We ran r2SCAN on KCaPd₂H₄ in #123 and found that its electrical resistivity due to phonon scattering at 300 K in the direction of highest conductivity, calculated with r²SCAN is 4.34 μΩ-cm, its resistivity anisotropy ρ_max/ρ_min (r2SCAN) is 5.75, its ρph(77 K) from Ziman's formula with r2SCAN is 0.46 μΩ-cm, its phonon-limited temperature coefficient of resistivity α (300 K) is 0.70 % per K, its τ_Drude (300 K, r2SCAN) is 28.3 fs and its r2SCAN plasma frequency is 5.37 eV.
We ran HSE06+D3 on NaInS₂ in #26 and found that its enthalpy of formation is -1.0 eV/atom.
When Zr₅Ir₃N in #193 is calculated with a learned potential, Reuss's bound at 300 K, on a structure that the potential relaxed and DFT didn't, the Reuss bulk modulus at 300 K from a machine-learning interatomic potential is 192 GPa.
We ran r2SCAN+rVV10 on KSbH2 in C2 and found that its crystal density is 2.83 g/cm³, its decomposition energy (negative if stable) is 119 meV/atom and its cohesive energy Ec is 2.26 eV/atom.
We ran r2SCAN+rVV10 on Cs2RbAu3P2 in R-3m and found that its enthalpy of formation is -0.6 eV/atom.
We ran r2SCAN on a (1 1 1) slab of CaH₂ in #225 and found that its E_surf is 0.4 J/m².
When BaPtSn₃ in #107 is calculated with PBEsol, the electron-phonon resistivity at 300 K along the direction of highest conductivity is 18.69 μΩ-cm, the ratio of the largest to the smallest principal resistivity is 1.43, the phonon-limited electrical resistivity at 77 K from the Ziman formula is 4.21 μΩ-cm, the phonon-limited temperature coefficient of resistivity α (300 K) is 0.35 % per K, the electron mean free time in the Drude model at 300 K is 13.3 fs and the ħω_p (PBEsol) is 4.21 eV.
We ran r2SCAN on ferroelectric LiNbO₃ and found that its maximum electromechanical coupling coefficient k_t² is 28.5 %, its maximum longitudinal piezoelectric strain coefficient is 42.6 pC/N, its highest longitudinal piezoelectric stress constant is 4.77 C/m², its largest thin-film transverse piezoelectric coefficient e31,f is 4.57 C/m², its highest longitudinal piezoelectric g constant is 75.3 mV m/N and its maximum piezoelectric energy-harvesting FOM (e31,f)²/(ε_0ε_r) is 48.3 GPa.
We ran r2SCAN, averaged at 300 K on CuGaSnSe₄ in #82 and found that its average effective mass of holes is 0.91 m₀.
When SrPdS₂ in #127 is calculated with r2SCAN, the crystal density is 5.06 g/cm³ and the decomposition energy (negative if stable) is 101 meV/atom.
When RbP3Te2O12 in R-3c is calculated with r2SCAN, the theoretical minimum direct band gap is 4.34 eV.
We ran LDA on SrPd2Zn2 in I4/mmm (compare: mixture) and found that its DFT-LDA atomic volume is 18.69 Å3/atom and its formation energy in the local density approximation is -0.520 eV/atom.
We ran r2SCAN, of the electrons alone, at long wavelengths on Na₂TiWO₆ in #14 and found that its refractive index n is 2.475 and its birefringence is 0.021.
When SrSbH in #11 is calculated with r2SCAN+rVV10, the enthalpy of formation is -0.7 eV/atom.
We ran HSE06 on KYO₂ in #166 and found that its theoretical minimum direct band gap is 5.81 eV.
We ran r2SCAN on RhIr in #166 and found that its magnetic moment per atom is 0.0 μB/atom.
We ran r2SCAN on Cu3S2 in P63/mmc and found that its atomic volume is 16 Å3/atom.
When Cs₂SnSe₃ in #12 is calculated with r2SCAN+rVV10, the magnetic moment per atom is 0.0 μB/atom.
When AgZnF₃ in #221 is calculated with HSE06, the theoretical bandgap energy is 3.8 eV.
We ran r2SCAN on CuAlCl₄ in #112 and found that its largest principal effective mass of holes is 14.56 m₀, its vertical energy spacing from the valence band edge to the next band below is 0.07 eV, its minimum CB to CB+1 separation ΔE_min around the CBM is 1.23 eV, its smallest separation ΔE_min to the next band for near-edge hole states is 0.00 eV and its limited m*_DOS for electrons (r2SCAN) is 0.41 m₀.
We ran PBEsol on KPaF₆ in #225 and found that its theoretical minimum direct band gap is 4.78 eV.
We ran PBEsol on ScNiSn in #62 and found that its enthalpy of formation is -0.7 eV/atom.
When CsPaB₂O₆ in #31 is calculated with r2SCAN, the electronic dielectric constant is 3.00, the lowest zone-center optical phonon frequency is -36 cm^-1 and the maximum zone-center phonon frequency with LO-TO splitting is 1479 cm^-1.
When Eu₃MgSi₂O₈ in #14 is calculated with r2SCAN, the theoretical bandgap energy is 0.8 eV.